Simulation summary

LC-ωPBE-D3(BJ)/SMD//B3LYP-D4 run on aqueous-phase oxidation of SiH(OH)-Si at its Si-Si bond (edge site, H-passivated Si10 cluster, (100) model) by H₂O₂ with HF, microsolvated by 3 additional waters, 1 M etchant with its components preassociated, oxidation via a stepwise route (remark: this method missed its lab check) finished: Δ‡G at 25 °C (greatest increase from the reactants or any preceding local minimum) = 92.1 kJ/mol, lg(k/s⁻¹) per bond from Eyring theory at 25 °C and c(preassociated etchant) = 1 mol/L = -3.3
HSE06 ΔSCF on r2SCAN+rVV10 geometries run on bare monoclinic ZrO2(-111), surface Zr atom (bonded to 6 O, and to O of the adsorbate; 1.2 Å below the adsorbate-free surface's top heavy atom) beside reacted SiMe3(OH) (split into C3H9OSi (on Zr) and H (on O)), coverage 0.75 per nm² (remark: its lab check passed, but had no case like this; other products may be lower; less sure for a transition metal in a compound) finished: Zr 3d5/2 binding energy shift relative to the substrate peak = -0.24 eV